First-principles data

r2SCAN meta-GGA run on Nb2Ir2Au (space group P4/mbm) finished: plasma energy = 4.50 eV, Fermi-surface rms average of vF = 4.42 ×10⁵ m/s, ρλ = 12.1 ×10⁻¹⁶ Ω m², minimum unscreened plasma frequency = 4.34 eV, ωp,max = 4.79 eV, best-axis ρλ = 9.21 ×10⁻¹⁶ Ω m²
r2SCAN meta-GGA run on La₂RhPt₇P (space group Amm2, no. 38) finished: plasma energy = 3.78 eV, Fermi-surface rms average of vF = 5.00 ×10⁵ m/s, ρλ = 17.9 ×10⁻¹⁶ Ω m², minimum unscreened plasma frequency = 2.79 eV, ωp,max = 4.72 eV, best-axis ρλ = 11.4 ×10⁻¹⁶ Ω m²
r2SCAN meta-GGA run on HfZrMoPt (space group F-43m, no. 216) finished: plasma energy = 3.40 eV, Fermi-surface rms average of vF = 4.72 ×10⁵ m/s, ρλ = 21.1 ×10⁻¹⁶ Ω m²
r2SCAN meta-GGA run on Sr₂LaCu₃O₇ (space group Pmmm, no. 47) finished: plasma energy = 2.15 eV, Fermi-surface rms average of vF = 3.49 ×10⁵ m/s, ρλ = 39.5 ×10⁻¹⁶ Ω m², minimum unscreened plasma frequency = 0.59 eV, ωp,max = 3.15 eV, best-axis ρλ = 19.8 ×10⁻¹⁶ Ω m²
r2SCAN meta-GGA run on NaSiP (space group Cmcm, no. 63) finished: plasma energy = 0.56 eV, Fermi-surface rms average of vF = 2.56 ×10⁵ m/s, ρλ = 456 ×10⁻¹⁶ Ω m², minimum unscreened plasma frequency = 0.23 eV, ωp,max = 0.76 eV, best-axis ρλ = 266 ×10⁻¹⁶ Ω m²
r2SCAN meta-GGA run on Pd₈As₂P (space group C2/m, no. 12) finished: plasma energy = 3.78 eV, Fermi-surface rms average of vF = 5.58 ×10⁵ m/s, ρλ = 20.1 ×10⁻¹⁶ Ω m², minimum unscreened plasma frequency = 2.90 eV, ωp,max = 4.17 eV, best-axis ρλ = 15.9 ×10⁻¹⁶ Ω m²
r2SCAN+rVV10 run on Sr₈IrAg₂ (space group C2/m, no. 12) finished: plasma energy = 1.73 eV, Fermi-surface rms average of vF = 3.04 ×10⁵ m/s, ρλ = 54.4 ×10⁻¹⁶ Ω m², minimum unscreened plasma frequency = 1.62 eV, ωp,max = 1.81 eV, best-axis ρλ = 50.2 ×10⁻¹⁶ Ω m²
r2SCAN meta-GGA run on Sc₅ZrZn₄ (space group P4/mmm, no. 123) finished: plasma energy = 3.30 eV, Fermi-surface rms average of vF = 3.12 ×10⁵ m/s, ρλ = 15.2 ×10⁻¹⁶ Ω m², minimum unscreened plasma frequency = 1.99 eV, ωp,max = 3.79 eV, best-axis ρλ = 11.9 ×10⁻¹⁶ Ω m²